Simulation summary

| formula | space group | case | method | remark | surface energy [J/m²] |
|---|---|---|---|---|---|
| TiV2 (110) surface | I4/mmm, No. 139 | 8.6 Å film | PET-MAD-S 1.6 (machine-learned potential) | - | 2.35 |
| ordered Cd0.5Zn0.5O (100) surface | Pna2_1, No. 33 | 5.9 Å film | GGA-PBEsol | - | 0.80 |
| GaIn2N3 (10-10) surface | P-3m1, No. 164 | 8.3 Å film | r²SCAN | - | 2.09 |
| Al2As3In3P2 (100) surface | Imm2, No. 44 | 4.1 Å film | GGA-PBEsol | - | 0.57 |
| RuCo2Ni2Al5 | Amm2 | (010) surface, 4.0 Å film | GGA-PBEsol | - | 2.30 |
| As3GaIn2 (100) surface | Cmc2_1, No. 36 | 8.2 Å film | HSE | - | 0.47 |
| BrCl2LiMg (100) surface | P2_1/m, No. 11 | 12.5 Å film | rVV10 | - | 0.35 |
| NiSbTe (001) surface | P2_13, No. 198 | 6.3 Å film | r²SCAN | - | 0.48 |
| Hg2STe3Zn2 (010) surface | Cm, No. 8 | 4.3 Å film | r²SCAN | - | 0.15 |
| Hf2NiZr (110) surface | P4/mmm, No. 123 | 11.2 Å film | r2SCAN+rVV10 | - | 1.96 |
| InMg2SnSr (100) surface | I4mm, No. 107 | 11.7 Å film | HSE | doubtful: it includes the strain energy of another functional's geometry | 0.80 |
| Pd4Sc5Zn (101) surface | P4/mmm, No. 123 | 9.6 Å film | r²SCAN | - | 1.73 |
| AuI6Tl (010) surface | C2/m, No. 12 | 11.2 Å film | HSE | - | 0.04 |
| B8 BaO (11-20) surface | - | 11.2 Å film | HSE | - | 0.58 |
| InRhY (10-10) surface | P-62m, No. 189 | 6.4 Å film | PET-OMat-S (machine-learned potential) | - | 1.14 |
| Hf2RuTa (110) surface | P4/mmm, No. 123 | 6.8 Å film | PET-MAD-S 1.6 (machine-learned potential) | - | 2.35 |